formula, symmetry, system, functional, remark, result, expt.
Ag-Ga-Al compound AgGa₃Al, No. 186, -, PBEsol, doubtful, electronic density of states near the Fermi level (within about 0.2 eV) 0.340 states/eV per atom, -
niobium vanadium oxide (NbV₃O₈), No. 12, -, r2SCAN, doubtful: the cell and its end members may not have kept one structure, "energy of mixing ΔE_mix (reference states: VO₂ and NbO₂, both in space group Cmcm) -27.3 meV/atom", -
Pd2Si, Fm-3m, "As substituting for Si, 1 in 8", MS-B86bl, -, electronic density of states near the Fermi level (within about 0.4 eV) 0.499 states/eV per atom, -
Ta-Nb-W-Mo compound TaNb₂W₂Mo, No. 65, -, optPBE-vdW, doubtful: it includes the strain energy of another functional's geometry, formation energy from the elements -0.1 eV atom⁻¹, -
cesium titanium telluride (CsTiTe₂), No. 15, -, HSE06, -, calculated bandgap 1.9 eV, -
URuSi, Pnma, "Lu substituting for U, 1 in 8", HSE06, doubtful: it includes the strain energy of another functional's geometry, energy of substitution -4.8 eV, -
Ir3Zn7, C2/m, "(100) surface, 13.3 Å film", r2SCAN, -, ⟨dNN⟩ 2.556 angstrom; film thickness measured between the outermost atomic centers 12.19 angstrom; shortest interatomic distance 2.443 angstrom, -
MnCo2Ge, Fm-3m, -, optB86b-vdW, -, electronic density of states near the Fermi level (within about 0.4 eV) 0.409 states/eV per atom; spin polarization near EF 60.40 %; highest spin magnetic moment among all atomic sites 2.985 μ_B, "ordered moment = 3.6 μB (L21, for Mn)"